RbF(100)/Bi2GeO5(100) interface by r2SCAN+rVV10 with HSE06 band edges => VBM of RbF relative to Bi2GeO5 -1.83 eV, CBM of RbF relative to Bi2GeO5 2.38 eV
NaCl(100)/CsPbCl3(110) interface, lattice match 2 by r2SCAN+rVV10 with HSE06 band edges => VBM of NaCl relative to CsPbCl3 -2.68 eV, CBM of NaCl relative to CsPbCl3 2.46 eV
AlN(10-10)/CuGaO2(11-20) stack by r2SCAN+rVV10 => ideal work of separation (W_sep) 3.16 J m⁻², minimum atom–atom distance between film and substrate 1.82 Å, potential step due to the interface dipole 0.942 eV
Cr(110)/tetragonal ZrO2(100) stack by r2SCAN+rVV10 (remark: this method failed a lab check: work of separation) => ideal work of separation (W_sep) 1.76 J m⁻²
Ag3Sn(100)/Cu2O(111) stack by r2SCAN+rVV10 (remark: this method failed a lab check: work of separation) => ideal work of separation (W_sep) 1.52 J m⁻²
BaF2(110)/YF3(010) stack by r2SCAN+rVV10 => ideal work of separation (W_sep) 0.531 J m⁻², minimum atom–atom distance between film and substrate 2.23 Å, potential step due to the interface dipole -2.58 eV
CaHfN2 in R-3m, partner: Mg(0001), face: (0 0 1) by a learned potential, on a structure that it relaxed and DFT didn't => ML force field W_adh for the interface with Mg(0001) (MLFF-optimised structure, not re-optimised by DFT) 0.66 J m⁻²
interface of Ga0.1875In0.8125As with In0.5Al0.375Ga0.125As, coherently strained to (001)-oriented InP by HSE06 + SOC => CBM of In0.5Al0.375Ga0.125As relative to Ga0.1875In0.8125As 0.483 eV, VBM of Ga0.1875In0.8125As relative to In0.5Al0.375Ga0.125As 0.290 eV, calculated Eg(In0.8125Ga0.1875As) 0.421 eV, calculated Eg(In0.5Al0.375Ga0.125As) 1.19 eV